AgWO3 (space group Pm-3m); DFT-PBE (remark: doubtful); density of states N(E) averaged over approximately EF ± 0.2 eV 0.229 states/eV per atom
trigonal SnBiBr (space group P3m1), under an applied pressure of 1 GPa; PBEsol+D3; calculated E_gap 0.0 eV
wurtzite InAs (space group P63mc), -0.5% biaxial strain in the (11-20) plane; DFT-PBEsol; strain-induced change in total energy 0.462 meV/atom; mean biaxial stress (tension positive) -0.492 GPa
tetragonal ordered Ta2Mo0.5W0.5Co (space group P4/mmm), +2.25% isotropic strain within the (110) plane; WC; density of states N(E) averaged over approximately EF ± 0.2 eV 0.636 states/eV per atom; spin polarisation in the vicinity of the Fermi level 48.39 %; maximum spin magnetic moment on a single atom 1.106 μ_B
triclinic ordered Mg0.25Cd0.5Hg0.25S (space group P1), P1 ordering, 67% unlike pairs; MACE-MPA-0 (machine-learned potential); ΔEf -0.7 eV atom⁻¹
K2CoSi2O6 (space group C2221); PBE+U; cell parameter a 6.457 Å; length of lattice vector b 9.731 Å; unit-cell parameter c 10.53 Å
NbMoSe4, 2D sheet, biaxially strained in plane by +2.25%; DFT-PBE; WF 5.5 eV
trigonal Pb2ZnSeTe2 (space group P3m1); PET-OMat-S (machine-learned potential); ΔEf -0.4 eV atom⁻¹